Computed values

HSE predicts that Ba3PtAu2As3 (space group R32) has an average DOS within approximately ±0.2 eV of the Fermi level of 0.156 states/eV per atom.
HSE gives ZrMo2B2 (space group I4/mmm) an average DOS within approximately ±0.2 eV of the Fermi level of 0.269 states/eV per atom.
PBEsol+SOC predicts that Na2MoBr6 (space group R-3) (uniaxial [11-20] strain of -3%) has an average DOS within approximately ±0.2 eV of the Fermi level of 0.591 states/eV per atom, a maximum atom-resolved spin moment of 1.685 Bohr magnetons and a magnitude of the largest atomic orbital magnetic moment of 0.152 Bohr magnetons.
r²SCAN gives TaNb2Pt3 (space group P4/mmm) an average DOS within approximately ±0.2 eV of the Fermi level of 0.564 states/eV per atom, a free-carrier plasma energy averaged over all directions of 6.481 eV, an intraband plasma frequency ω_p (E ∥ ab) of 6.728 eV, a Drude plasma energy ħω_p along the c axis of 5.958 eV, a ρ × λ (directional average) of 8.634 10⁻¹⁶ Ω m² and an in-plane ρ_0 × λ (⊥ c) of 8.192 10⁻¹⁶ Ω m².
DFT-LDA gives MnCo2Sn (space group Fm-3m) (ε_biax = +3% in the (001) plane) an average DOS within approximately ±0.2 eV of the Fermi level of 0.411 states/eV per atom, a ⟨v_F⟩ of 4.343 10⁵ m/s, a spin polarisation of the electronic states near the Fermi level of 47.67 %, a maximum atom-resolved spin moment of 3.019 Bohr magnetons, an E(ε) − E(0) of 16.27 meV atom⁻¹ and an average in-plane stress (tensile positive) of 7.159 GPa. Experimentally, unstrained MnCo2Sn (L2_1, Fm-3m) has an ordered moment of 3.6 μB (for Mn).
N12 predicts that Sc3RuGa2Al3 (space group P-62m) has an average DOS within approximately ±0.2 eV of the Fermi level of 0.550 states/eV per atom.
HISS gives CuAl3 (space group P21/m) (remark: doubtful: the k-mesh, or the interpolation on it, may be too coarse) an average DOS within approximately ±0.2 eV of the Fermi level of 0.298 states/eV per atom.
HSE gives LaPtP (space group P-6m2) an average DOS within approximately ±0.2 eV of the Fermi level of 0.284 states/eV per atom and a ⟨v_F⟩ of 3.764 10⁵ m/s.
HSE predicts that NbRuIrCu (space group Pmmm) has an average DOS within approximately ±0.2 eV of the Fermi level of 0.664 states/eV per atom, a ⟨v_F⟩ of 3.745 10⁵ m/s, a G_Hill of 110.7 GPa, a polycrystalline Young's modulus (Hill) of 291.9 GPa, a VRH Poisson's ratio of 0.319 and an isotropic aggregate V_P of 5.589 km/s.
GGA-PBEsol gives HfWPtS6 (space group P3m1) an average DOS within approximately ±0.2 eV of the Fermi level of 0.184 states/eV per atom.
AM05 predicts that Nb3Ru (space group Fm-3m) has an average DOS within approximately ±0.2 eV of the Fermi level of 0.547 states/eV per atom and a ⟨v_F⟩ of 5.529 10⁵ m/s.
r²SCAN predicts that Hf2ZrVN4 (space group P3m1) has an average DOS within approximately ±0.2 eV of the Fermi level of 0.478 states/eV per atom.
r²SCAN gives CaCuSi3 (space group I4mm) an average DOS within approximately ±0.2 eV of the Fermi level of 0.183 states/eV per atom, a free-carrier plasma energy averaged over all directions of 5.773 eV, an intraband plasma frequency ω_p (E ∥ ab) of 6.809 eV, a Drude plasma energy ħω_p along the c axis of 2.695 eV, a ρ × λ (directional average) of 17.41 10⁻¹⁶ Ω m² and an in-plane ρ_0 × λ (⊥ c) of 13.03 10⁻¹⁶ Ω m².
OFR2 gives CaLa2Te3 (space group P-3m1) (+5.4% shear strain between [0001] and [1-100]) an average DOS within approximately ±0.2 eV of the Fermi level of 0.460 states/eV per atom, an E(ε) − E(0) of 13.67 meV atom⁻¹ and a shearing stress (τ) of 2.534 GPa.
r²SCAN predicts that HfTi3P4 (space group Pm-3m) has an average DOS within approximately ±0.2 eV of the Fermi level of 0.598 states/eV per atom.
r2SCAN-L predicts that Pt2Mo-type MoNi2 (space group Immm) has an average DOS within approximately ±0.2 eV of the Fermi level of 0.728 states/eV per atom and a ⟨v_F⟩ of 3.785 10⁵ m/s.